Calculated properties

| Formula | Symmetry | Case | Theory | Result | lab value |
|---|---|---|---|---|---|
| TiMn$_2$ | P6$_3$/mmc | (0001) plane strained biaxially by +1% | DFT-PBEsol | lattice parameter a 4.719 Å; c-axis lattice parameter 7.647 Å; calculated density 7.105 g/cc; mean nearest-neighbour (NN) spacing 2.446 Å; shortest bond length from Ti to its first coordination sphere 2.729 Å; longest Ti–neighbour distance in the first coordination sphere 2.887 Å | unstrained TiMn2 (MgZn2 type (C14), P63/mmc): a = 4.826, c = 7.924 Å |
| ZnO | - | -1.6% uniaxial deformation along [1-100] | DFT-PBE | lattice parameter a 3.246 Å; c-axis lattice parameter 5.314 Å; calculated density 5.509 g/cc; mean nearest-neighbour (NN) spacing 1.995 Å; shortest bond length from Zn to its first coordination sphere 1.995 Å; longest Zn–neighbour distance in the first coordination sphere 2.004 Å | unstrained ZnO (wurtzite, P63mc): a = 3.249, c = 5.207 Å (300 K); unstrained ZnO (zincite, P63mc): density 5.68 g/cm³ (from specific gravity) |
| ZrTa$_7$C$_8$ | P2/m | P = 2.5 GPa | DFT (r2SCAN) | lattice parameter a 5.490 Å; b-axis length 3.171 Å; c-axis lattice parameter 10.51 Å; calculated density 13.40 g/cc; mean nearest-neighbour (NN) spacing 2.229 Å; shortest bond length from Ta to its first coordination sphere 2.210 Å | - |
| TaMoSe$_3$Te | - | atomically thin sheet | DFT (r2SCAN) | lattice parameter a 3.464 Å; b-axis length 6.009 Å; mean nearest-neighbour (NN) spacing 2.586 Å; thickness between the outermost atoms 3.524 Å; shortest bond length from Se to its first coordination sphere 2.542 Å; longest Se–neighbour distance in the first coordination sphere 2.595 Å | - |